Calculated properties

| crystal | symmetry | method | result |
|---|---|---|---|
| Tb₈P₂Se₇ | P3̄1m | r2SCAN meta-GGA | mass density 7.38 g/cm3; signed distance to the hull of all other phases (positive above) -8 meV per atom; electronic DOS g(E_F) 0.27 per eV per atom |
| YHfZrPt2AuSb4 | I212121 | r2SCAN meta-GGA | mass density 10.83 g/cm3; signed distance to the hull of all other phases (positive above) 112 meV per atom; cohesive energy 4.94 eV/atom |
| Ga4Ge3SiSe4 | P-3m1 | r2SCAN+D4 | mass density 4.87 g/cm3; signed distance to the hull of all other phases (positive above) 7 meV per atom |
| BiSbAsTe3SI | Pm | rev-vdW-DF2 | mass density 6.22 g/cm3; signed distance to the hull of all other phases (positive above) 18 meV per atom |